Simulation summary

Formula	Symmetry	Theory	Remark	Energy of formation [eV/atom]
Ba2 Sn1 Te3	P-3m1, No. 164	r²SCAN	-	-1.45
Au6 Ga1 Zn1	P-6m2, No. 187	RPA@r²SCAN	-	-0.09
Cu2 Nb1 Ti3	P4/mmm, No. 123	PET-MAD-S 1.6 (machine-learned potential)	-	-0.03
Ga1 O4 Ru1	P21/c, No. 14	rMS-RPBEl	doubtful: it includes the strain energy of another functional's geometry	-1.06
C25H23NO	C2	rVV10	-	-0.12
Ni4 Ta1 V3	Pmm2, No. 25	PET-OMat-S (machine-learned potential)	-	-0.18
NiRhAl4	P3m1	LDA	doubtful: it includes the strain energy of another functional's geometry	-0.39
BeCu2GeS4	Aem2	SevenNet-0 (machine-learned potential)	-	-0.51